Calculated properties

We ran DFT (PBEsol) on Ti3VO8 in Cmmm (-1.2% biaxial strain in the (100) plane) and found that its mean atomic volume is 10.0 Å³/atom.
We ran GFN1-xTB (tight binding) on Ti3SiO8 in C2/m, monoclinic ((001) in-plane biaxial strain of +1%) and found that its strain energy is 1.877 meV per atom and its avg. in-plane stress (+ = tension) is 3.367 GPa.